Crystal	Space group	System	Theory	Remark	Result
α-Al₂O₃	R3̄c	As_Al, charge +2, atom: Al with 6 O at 1.81 to 2.06 Å, 2.7 Å from the defect	HSE06 ΔSCF on r2SCAN geometries	such values missed their lab check, which had only other elements	EB(Al 2p) − EB(Al 2p, perfect crystal) 1.11 eV
gaseous benzaldehyde	-	C atom (bonded to 3 C), isolated gas-phase molecule	PBEsol ΔSCF on r2SCAN+rVV10 geometries	-	vacuum-referenced C 1s core-level binding energy calibrated against one experimental peak 290.89 eV; EB(C 1s) − EB(C 1s of C bonded to 4 H in gas-phase CH₄) 0.05 eV
IrSi	Pnma	unsupported (100) film with a thickness of 0.55 nm, made, 6 atomic planes, both surfaces ending in Si 1.00 Å above the adjacent Ir plane as cut	PBEsol on rescaled r2SCAN geometries	not checked against measurements	formation energy per atom relative to the parent bulk crystal at 0 K 0.898 eV per atom; surface excess energy based on nominal area at 0 K 2.84 J m⁻²
GaInZnO₄	R3m	O vacancy, ordered model, O site with 3 Ga and 1 Zn neighbors, q = +2, defect density 1e20 cm⁻³, without phonon-carrier scattering, isotropic average	r2SCAN + T-matrix and Boltzmann transport	this method missed its lab check on dopants that give free carriers; the defect's scattering is probably a little low; the change in the bonds probably reaches beyond the atoms calculated; the real, disordered material conducts heat much less well; a lower structure may have been missed; this charge state may not be the stable one	lattice contribution to the thermal conductivity at 200 K 31.2 W/(m K); lattice contribution to the thermal conductivity at 400 K 14.5 W/(m K); lattice contribution to the thermal conductivity at 600 K 9.64 W/(m K)
gas-phase dissociation BH3(py) → BH3 + pyridine	-	py: pyridine	PBE0-D3(BJ)//ωB97X-D3(BJ)	not checked against measurements	bond dissociation energy at 0 K 1.49 eV
Rh–Pt pair (neutral atoms, isolated)	-	lowest electronic state found, relative to the separated-atom limit	scalar-relativistic CCSD(T)	not checked against measurements	E_int at R = 0.4 Å 7901.9 eV; E_int at R = 1 Å 254.6 eV
the gas-phase reaction Sr(NEtMe)2 → Sr(NEtMe) + NEtMe	-	-	PBE0-D3(BJ)	not checked against measurements	bond dissociation enthalpy at 298 K 243.7 kJ mol⁻¹; reaction entropy ΔSr (298 K, 1 bar) 192 J/(mol K)
Ta(CH₃)₃Cl + HCl abstraction channel of the gas-phase H + Ta(CH₃)₃Cl₂ reaction	-	-	PW6B95-D3(BJ)//ωB97X-D3(BJ)	the same calculation in ωB97M-V missed its lab check on transition metals' reaction enthalpies; strong spin-orbit coupling is left out	ΔrH(298 K) -3.7 kJ mol⁻¹
bond-breaking step that turns adsorbed CH₃CH₂CH into adsorbed CH₃CH₂C plus hydrogen adatom on N/Ti-terminated TiN(100)	-	-	r2SCAN+rVV10//rev-vdW-DF2	the same calculation in rev-vdW-DF2 missed its lab check	activation energy (Ea) relative to the adsorbed reactant state 0.96 eV
RuSi	Pm3̄m	S at a vacancy trap on the Si sublattice, S with 8 Ru and 5 Si neighbors, including Si vacancy formation, chemical potentials from gaseous S₂ for S and the pure element for Si	r2SCAN+rVV10 on rescaled r2SCAN geometries	not checked against measurements	solution energy E_sol excluding zero-point energy 1.87 eV; heat of solution with the ZPE correction calculated in r2SCAN 1.89 eV
gas-phase ligand-exchange reaction Nb(CH₃O)₅ + Si₂H₆ → NbH(CH₃O)₄ + CH₃OSiH₂SiH₃	-	-	r2SCAN-D4//ωB97X-D3(BJ)	not checked against measurements	ΔrH(298 K) 47.2 kJ mol⁻¹
GeH(SiH₃)F-H + CH3CO3H reaction in water (Ge-H bond oxidation, SiGe cluster model)	-	with 3 extra water molecules treated explicitly, 1 mol L⁻¹ etchant, oxidation via a multistep mechanism	ωB97M-V/SMD//B3LYP-D4	this method missed its lab check; B3LYP-D4 and ωB97M-V disagree, so the saddle may be misplaced; probably too high, as this functional overestimates saddles with a long O-O bond; ωB97M-V's barriers for Ge and SiGe are far above those from measured etch rates	Gibbs energy of activation at 25 °C taken as the largest increase from the reactants or any preceding minimum 130.1 kJ mol⁻¹; common logarithm of the transition-state theory (TST) rate per bond per second in 1 molar etchant at 25 °C -10.0; log_10 of the per-bond second-order Eyring rate constant (M⁻¹ s⁻¹) at 25 °C in the dilute limit -10.0
Ir(111) with a single adatom	-	reaction Ir(HCOO)2* → Ir(HCOO)2(g) at the added Ir atom (originally bonded to 3 Ir), periodic surface cell, 1.59 nm² in area	r2SCAN+rVV10	not checked against measurements	desorption energy of the etching product 4.87 eV
Sb replacing Si at the (131) twin boundary in C54-phase TiSi₂	-	solute on the silicon site, offset 1.4 Å from the boundary plane, 0.73 nm² of GB area per solute, lattice constants a < b < c	DFT (r2SCAN)	not checked against measurements	segregation energy relative to a substitutional site in bulk TiSi₂ (negative = favorable segregation) 0.26 eV
gaseous YH3	-	name: yttrium trihydride	CCSD(T)//ωB97X-D3(BJ)	not checked against measurements	vertical IP 9.58 eV; adiabatic ionization energy (AIE) including structural rearrangement of the cation 7.56 eV; electron affinity (vertical) 0.54 eV; EA (adiabatic) 0.89 eV; vertical detachment energy of the anion 1.03 eV
reaction Nb(CH₃)₃Cl₂* + H* → Nb(CH₃)₂Cl₂* + CH₄* on Si-terminated NbSi₂(101̄2)	-	-	optB88-vdW//rev-vdW-DF2	this method puts whole depositions too far uphill; the surface itself rearranges	ΔE of reaction with adsorbates at infinite separation -1.22 eV
SiMe3Cl adsorbed on Si(100)-(2×1), with one OH and one H on each dimer, and every OH on the same side of the row	-	molecular adsorption, coverage 0.85 nm⁻²	RPBE-D3//r2SCAN+rVV10	not checked against measurements	E_slab+ads − E_slab − E_ads,free -0.46 eV
Al-terminated NiAl(100) surface with one Al atom at 5.7 Å depth replaced by Ge	-	-	r2SCAN+rVV10 on rescaled rev-vdW-DF2 geometries	the same calculation in rev-vdW-DF2 missed its lab check on pure metals; the clean slab may be magnetic	E_sub (Ge replacing Al, solid Ge and Al as references) 1.13 eV
gas-phase ion-pair formation e⁻ + nPrSH → CH3CH2CHSH⁺ + H⁻ + e⁻	-	parent molecule: 1-propanethiol	PBE0-D3(BJ)//ωB97X-D3(BJ)	not checked against measurements	thermodynamic threshold (T = 0 K) 10.02 eV
Si₂H₆(ads) → SiH₃SiH₂(ads) + H(ads) on acetylacetonate-covered Ru(0001) (1.9 ligands/nm²)	-	1.59 nm² cell, acac: acetylacetonate	RPBE//rev-vdW-DF2	-	transition-state energy referenced to the vapor-phase reactant -3.13 eV
wet-etch reaction in which liquid water breaks the Si-Si bond of silicon modeled as a Si(OH)₃-SiH₃ cluster	-	no further explicit waters, etchant at 1 mol/L, direct path with no adduct	ωB97M-V/SMD//B3LYP-D4	this method missed its lab check; the change with temperature is unreliable	Gibbs energy of activation at 80 °C taken as the largest increase from the reactants or any preceding minimum 151.6 kJ mol⁻¹; log10 of the pseudo-first-order Eyring rate constant per bond in s⁻¹ at 80 °C in pure water -9.5; Gibbs energy of activation at 160 °C taken as the largest increase from the reactants or any preceding minimum 158.6 kJ mol⁻¹; log10 of the pseudo-first-order Eyring rate constant per bond in s⁻¹ at 160 °C in pure water -6.2
perovskite-structured BaTiO₃ with 1 vacancy on the Ti sublattice and 2 on the O sublattice per 8 f.u.	-	zero-stress geometry with Cm symmetry, lowest-energy atomic arrangement found, axes chosen so that apc ≤ bpc ≤ cpc	DFT (LDA)	the same calculation in PBEsol on the r2SCAN+rVV10 structure missed its lab check	ion-clamped dielectric constant in the a direction 5.64; relative permittivity at optical frequencies for E ∥ b 5.64; cc component of the high-frequency dielectric tensor ε∞ 5.48
otherwise H-covered Si(001)-2×1 with rebonded SB steps	-	reaction Si2H6(g) → SiH3* + SiH3* (dissociative adsorption) at two neighbouring rebonded atoms at a step's foot (bare Ge and bare Ge), 4.73 nm² cell	transition-state theory on rev-vdW-DF2//r2SCAN+rVV10	r2SCAN+rVV10 missed its lab check on barriers	lg(k/s⁻¹), adsorbed state → TS, at 800 °C 10.3; lg(k/s⁻¹), adsorbed state → TS, at 1000 °C 10.6
monoclinic ZrO₂	-	Co_Zr, total spin moment of 4 μB in the -1 charge state and 3 μB in the -2 charge state	DD-r2SCAN	the host also self-traps holes; such values missed their lab check	photon energy of vertical emission on hole capture at charge -2, if radiative 1.43 eV; optical ionization energy (vertical) for hole detrapping from charge -1 3.48 eV